rev-vdW-DF2 gives the band of the Mo-O stretch of O bonded to Mo (the higher in wavenumber of 2 such; one mode per cell) at the reacting site after the step O-SiMe3* + MoO2Cl2 → O-MoO2Cl* + SiMe3Cl (earlier: SiMe3(NMe2) binds at O-H and loses NMe2 as HNMe2) on hydroxylated α-cristobalite SiO2(101) (single silanols, 4.9 OH/nm²) (lateral cell size 1.6 nm²) (remark: such values missed their lab check in r2SCAN+rVV10; the product may have lower forms) a harmonic wavenumber of 987 cm-1.